At the r2SCAN+rVV10 level, Nd(OH)2F (P21/m) shows a mass per unit volume of 5.18 g cm⁻³ and a signed distance to the hull of all other phases (positive above) of -5 meV per atom.

According to HSE06+D3, PtSnSe4 (P-3m1) has a formation energy per atom of -0.4 eV/atom.

According to r2SCAN, a (001) slab of YBiGaAlO6 (P21) has a surface energy of 0.8 J m-2.

At the linear response in r2SCAN level, YPd3S4 (Pm-3n) (spin-orbit: if heavy) shows an electron-phonon coupling constant λ of 0.58.

At the r2SCAN+U level, ZnCoAlO4 (P4122) shows a net spin moment of 0.0 μ_B/atom.

At the r2SCAN+rVV10 level, a (021) slab of LiScPt (Cmcm) shows an E_vac − E_F of 3.0 eV.

At the r2SCAN level, Ir4Cu (R-3m) shows a net spin moment of 0.0 μ_B/atom.

At the Boltzmann equation in PET-MAD, on a structure that the potential relaxed and DFT didn't level, ZnAlAsS (R3m) (temperature: 300) shows a relative weight of the Wigner coherence term in κ_lat at 300 K (BTE with an ML interatomic potential) of 0.54 %, a proportion of heat-carrying phonon scattering due to 4-phonon interactions at 300 K (Peierls-Boltzmann equation, machine-learning force field) of 11.3 %, a phonon mean free path at 50% cumulative lattice thermal conductivity at 300 K (BTE, machine-learning potential) of 151.0 nm, an aa component of the lattice thermal conductivity tensor at 300 K (phonon Boltzmann equation, ML interatomic potential) of 18.39 W/m·K, a b-axis lattice thermal conductivity at 300 K (machine-learned interatomic potential, phonon BTE) of 18.39 W/m·K and a κ_L,c(300 K) from MLIP + phonon BTE of 19.08 W/m·K.

According to r2SCAN, Ru2ZnB (P-6m2) has a shear elastic modulus of 109 GPa and a Young's modulus (Y) of 283 GPa.

According to vdW-DF3-opt2, PdRe2O8 (C2/c) has a mean atomic volume of 16 Å³/atom.

According to r2SCAN, KBa6Nb3O13 (P4mm) has a net spin moment of 0.0 μ_B/atom.

At the HSE06 level, Cs2WO3(TeO3) (P213) shows a computed band-gap energy of 4.9 eV.

According to Meep, on r2SCAN+U with the gap of HSE06, TiV2O7 (C2/c) has an extinction ratio of the wire-grid polariser at a wavelength of 248 nm of 43.2 dB and a TM transmittance of the wire-grid polarizer at 248 nm of 41 %.

At the r2SCAN+rVV10 level, Ca2YN2 (R-3m) shows a transparency bandwidth above the lowest plasmon energy of 0.71 eV, a photon-energy span of the hyperbolic band of 0.82 eV, a chroma C* of 6, a lightness in CIE L*a*b* colour space of 56, a CIELAB a* of -5 and a CIELAB yellow-blue coordinate b* of -3.

At the HSE06+D3 level, MgSi(BO3)2 (R-3) shows a mean atomic volume of 8 Å³/atom.

At the r2SCAN level, LiAlW4Si7N16 (R-3m) shows a Young's modulus (Y) of 203 GPa.